Calculated properties

At the r²SCAN+rVV10 level, the (0001) surface plane of trigonal ThS₂ (thorium disulfide) (space group P3̄m1, no. 164) shows a valence band maximum below the vacuum level of 7.11 eV.
At the r²SCAN level, cubic In₃SeS₃ (100) (space group I4̄3m, no. 217) shows a valence band maximum below the vacuum level of 5.62 eV.
According to r²SCAN, tetragonal AlIrTeO₆ (110) (space group P4₂nm, no. 102) has a valence band maximum below the vacuum level of 6.28 eV.
At the r²SCAN level, monoclinic Ca₂WRe₂O₁₂ (111̄) (space group C2/c, no. 15) shows a valence band maximum below the vacuum level of 8.14 eV.
According to r²SCAN+U, the (101) surface of MnTiGeO5 (space group Pnnm) has a valence band maximum below the vacuum level of 4.83 eV.
At the r²SCAN level, hexagonal LuY₂Ga₃O₉ (112̄0) (space group P6₃cm, no. 185) shows a valence band maximum below the vacuum level of 6.13 eV.
At the r²SCAN level, the (101) surface of Cs4TiO4 (space group P-1) shows a valence band maximum below the vacuum level of 2.70 eV.
At the r²SCAN level, alpha-magnesium sesquicarbide (011) shows a valence band maximum below the vacuum level of 3.66 eV.
According to r²SCAN+rVV10, the (001) surface plane of tetragonal TlPb₂Br₅ (thallium dilead pentabromide) (space group I4/mcm, no. 140) has a valence band maximum below the vacuum level of 6.45 eV.
According to r²SCAN, sillenite Bi₁₂TiO₂₀ (310) has a valence band maximum below the vacuum level of 5.26 eV.
According to r²SCAN+D4, the (0001) surface of ScSbTe3 (space group R-3) has a valence band maximum below the vacuum level of 5.04 eV.
According to r²SCAN+rVV10, the (210) surface of LiSrSb (space group Pnma) has a valence band maximum below the vacuum level of 4.02 eV.